Sm2CoScO6 [P21/c], Mg on Sc's site by r2SCAN with HSE06 band edges (remark: further charges may be stable) → emission FWHM at 300 K for electron capture in charge state 0 0.52 eV
ZnCu2SiTe3S(010) surface [Cm, No. 8], Te-terminated, with Cu beneath, from the bulk band edges by hybrid DFT (HSE06) → electron affinity 4.32 eV